reaction SiH3CH3* → SiH2CH3* + H* on Si-terminated IrSi(011) (axes b < a < c) precovered with 8.9 CH3 per nm², simulation cell of 1.57 nm² in the surface plane by RPBE//rev-vdW-DF2 (remark: not checked against measurements; the layer rearranges into a lower form than its reference; the layer has a lower arrangement that the search missed) → ΔE_rxn (species adsorbed separately) 0.18 eV
the reaction SiBr2Cl* → SiBrCl* + Br* on Si-terminated Mo5Si3(110) by r2SCAN+rVV10//rev-vdW-DF2 (remark: not checked against measurements) → ΔE_rxn (species adsorbed separately) -1.06 eV
the reaction cyclo[C(CH3)(SiH2)CHCHCHCH]* → cyclo[C(CH3)(SiH)CHCHCHCH]* + H* on Si-terminated HfSi(210) (axes b < c < a) by optB88-vdW//rev-vdW-DF2 (remark: not checked against measurements) → ΔE_rxn (species adsorbed separately) -0.01 eV
reaction Ni(tmeda)Cl* → Ni(tmeda)* + Cl* on Ni(111), tmeda: tetramethylethylenediamine by RPBE//rev-vdW-DF2 (remark: this method puts whole depositions too far uphill) → ΔE_rxn (species adsorbed separately) -0.20 eV
the reaction CH3C(O)2CHC(CH)O* + O* → CH3C(O)2CHC(C)O* + OH* on Ir(100) by rev-vdW-DF2 (remark: not checked against measurements) → ΔE_rxn (species adsorbed separately) -0.01 eV
the reaction HI* + Cl* → HCl* + I* on Ru(0001) precovered with 5.9 Cl per nm², 1.02 nm² cell by optB88-vdW//rev-vdW-DF2 (remark: not checked against measurements) → ΔE_rxn (species adsorbed separately) -0.50 eV
Si3N4 (amorphous, surface NH2: 4.3 nm⁻², surface NH: 4.3 nm⁻²), etch step (*N)SiF3 + HF(g) → *NH + SiF4(g) (HF breaking the last Si-N back bond; once the site has reacted with 2 HF; the site also has a dative bond to *NH2), silicon atom with starting bonds of 1.61, 1.61 and 1.63 Å to fluorine and 1.73 and 2.15 Å to nitrogen, losing the 1.73 Å bond, 1.16 nm² simulation cell by r2SCAN+rVV10 (remark: not checked against measurements; its edge-sharing tetrahedra may be unusually reactive; one patch of a glass that a learned potential made; one site of one small amorphous model; the surface is metastable, as it has a lower form) → energy of reaction for infinitely separated reactants and products -0.49 eV, energy of reaction from infinitely separated reactants to surface-bound products prior to desorption -1.18 eV, energy required to desorb the volatile reaction product 0.69 eV
reaction Mo((CH3)3CN)2(N(CH3)2)* → Mo((CH3)3CN)2* + N(CH3)2* on Mo/Si-terminated tetragonal MoSi2(110) by optB88-vdW//rev-vdW-DF2 (remark: this method puts whole depositions too far uphill) → ΔE_rxn (species adsorbed separately) -0.10 eV